DFT results

According to GGA-PBEsol, the band of the O-H stretch of hydrogen-bonded OH bonded to Si (2 modes per cell) at the reacting site after the step Hf-O-H* + SiH(NMe2)3 → Hf-O-SiH(NMe2)2* + HNMe2 (earlier: HfCl4 binds at O-H and loses Cl as HCl, then H2O replaces the grafted group's Cl with OH, releasing HCl (three times)) on (101)-oriented alpha-cristobalite SiO$_{2}$ with 4.9 Q3 Si-OH surface sites per nm² (1.6 nm² cell) (remark: not checked against measurements; the product may have lower forms; rough, from few k-points) has an I$_{IR}$ per cell (in-plane, x + y) of 4100 km/mol.